Ga3InSe4 (P3m1, No. 156) by RPBE+D3 (remark: doubtful: it includes the strain energy of another functional's geometry) => energy of formation -0.59 eV per atom
SrTiNi2P2 (R3m) by PBE => density of states within about 0.2 eV of the Fermi level 0.375 states/eV per atom